Simulation summary

RPBE//rev-vdW-DF2 gives the reaction H2* → 2 H* on Ru(0001) precovered with 1.3 chd per nm² (1.59 nm² cell, chd: 1,3-cyclohexadiene) (remark: not checked against measurements; the search may have missed a lower arrangement of the layer) a reaction energy (each species adsorbed separately) of -0.65 eV.